initially bare Ge(100), with buckled dimers (p(2×2)), after adsorbing 7.8 H per nm², 1.28 nm² cell by r2SCAN+rVV10 (remark: a rebuilt layer, which a real surface needn't reach; this method missed its lab check on level shifts) => valence band edge of the slab, referenced to the vacuum level -4.93 eV, slab E_C relative to the vacuum level -3.41 eV
amorphous HfO2 with 6.7 OH per nm², full inhibitor layer of iodoethane (bound by EtI → C2H5* + I*), 1.19 nm² cell, 1.7 molecules per nm² by r2SCAN+rVV10 (remark: one patch of a glass that a learned potential made) => energy of the highest occupied electronic state of the slab with respect to the vacuum level -6.00 eV, lowest unoccupied eigenvalue of the slab, aligned to the vacuum level -2.25 eV
unpassivated Si(100) surface, p(2×2) reconstruction with buckled dimers, 1.18 nm² surface cell by r2SCAN+rVV10 => valence band edge of the slab, referenced to the vacuum level -5.34 eV, slab E_C relative to the vacuum level -4.99 eV
amorphous SiO2 with 4.1 OH per nm², full inhibitor layer of 3-hexyne (bound by hexyne + H* → C6H11*), 1.45 nm² cell, 3.4 molecules per nm² by r2SCAN+rVV10 (remark: one patch of a glass that a learned potential made; the slab has a lower form; this layer may not form) => energy of the highest occupied electronic state of the slab with respect to the vacuum level -4.95 eV, lowest unoccupied eigenvalue of the slab, aligned to the vacuum level -1.13 eV